DFT results

compound; system; theory; remark; result
CdTe (F-43m) with Li on 3.12% of the Cd sites (4.5×10²⁰ cm⁻³); periodic array of neutral dopants, at the undoped r2SCAN+rVV10 lattice, no spin-orbit coupling; LAK on r2SCAN geometries; not checked against measurements; ratio of free-hole concentration to dopant concentration 1
2H-WS2 (space group P63/mmc) with V replacing 3.12% of the W atoms (5.7×10²⁰ cm⁻³); layered crystal in bulk form, neutral dopant superlattice, r2SCAN+rVV10 cell parameters of the undoped host, SOC excluded; r2SCAN on r2SCAN+rVV10 geometries; not checked against measurements; ratio of free-hole concentration to dopant concentration 1
BAs (F-43m) with 6.25% of the As atoms replaced by C (2.3×10²¹ cm⁻³); periodically doped with neutral impurities, r2SCAN cell parameters from before doping, excluding SOC; HSE06 on r2SCAN geometries; not checked against measurements; "ratio of free-hole concentration to dopant concentration 1; calculated band gap Eg of the undoped host 1.825 eV"
Si3Ge (P-4m2) with Tl on 3.12% of the Ge sites (3.8×10²⁰ cm⁻³); ordered alloy, periodic array of neutral dopants, at the undoped r2SCAN lattice, no spin-orbit coupling; r²SCAN; not checked against measurements; ratio of free-hole concentration to dopant concentration 1
ZnSe (F-43m) with Na on 1.56% of the Zn sites (3.4×10²⁰ cm⁻³); periodic array of neutral dopants, at the undoped r2SCAN lattice, no spin-orbit coupling; r²SCAN; not checked against measurements; ratio of free-hole concentration to dopant concentration 1
GaAlAs2 (P-4m2) with a substitutional Zn concentration of 6.8×10²⁰/cm³ (6.25% of Al lattice sites); periodically doped ordered alloy, neutral impurities, r2SCAN cell parameters from before doping, excluding SOC; LAK on r2SCAN geometries; not checked against measurements; ratio of free-hole concentration to dopant concentration 1
BP (F-43m) with Be on 1.56% of the B sites (6.7×10²⁰ cm⁻³); periodic array of neutral dopants, at the undoped r2SCAN lattice, no spin-orbit coupling; TASK on r2SCAN geometries; not checked against measurements; ratio of free-hole concentration to dopant concentration 1
InAlP2 (P-4m2) with a substitutional Zn concentration of 6.8×10²⁰/cm³ (6.25% of Al lattice sites); periodically doped ordered alloy, neutral impurities, r2SCAN cell parameters from before doping, excluding SOC; r²SCAN; not checked against measurements; ratio of free-hole concentration to dopant concentration 1
Sb-doped CdTe (F-43m, 4.5×10²⁰ cm⁻³, 3.12% of Te sites substituted); ordered neutral dopants, r2SCAN+rVV10 lattice parameters of the pristine host, spin-orbit coupling neglected; r²SCAN; not checked against measurements; ratio of free-hole concentration to dopant concentration 1
Si-doped InAlP2 (P4̅m2), 6.25% Si_P, 1.4×10²¹ cm⁻³; periodically doped ordered alloy, neutral impurities, r2SCAN cell parameters from before doping, excluding SOC; r²SCAN; "not checked against measurements; one dopant per cell can't show mixed charge states"; ratio of free-hole concentration to dopant concentration 1
c-Ge (Fd-3m) at a substitutional Zn doping level of 6.8×10²⁰ cm⁻³ (atomic fraction 1.56%); periodically repeated neutral dopants, lattice constants fixed at the undoped r2SCAN values, no SOC, L-point conduction band edge; LAK on r2SCAN geometries; not checked against measurements; ratio of free-hole concentration to dopant concentration 2
GaSb (F-43m) with 6.25% of the Ga atoms replaced by Zn (1.1×10²¹ cm⁻³); ordered neutral dopants, r2SCAN+rVV10 lattice parameters of the pristine host, spin-orbit coupling neglected; r²SCAN; not checked against measurements; ratio of free-hole concentration to dopant concentration 1
AlSb (F-43m) with 6.25% of the Al atoms replaced by Zn (1.1×10²¹ cm⁻³); ordered neutral dopants, r2SCAN+rVV10 lattice parameters of the pristine host, spin-orbit coupling neglected; LAK on r2SCAN geometries; not checked against measurements; ratio of free-hole concentration to dopant concentration 1
SiGe (F-43m) with 6.25% of the Si atoms replaced by Zn (1.5×10²¹ cm⁻³); periodically doped ordered alloy, neutral impurities, r2SCAN cell parameters from before doping, excluding SOC; HSE06 on r2SCAN geometries; not checked against measurements; "ratio of free-hole concentration to dopant concentration 2; calculated band gap Eg of the undoped host 1.091 eV"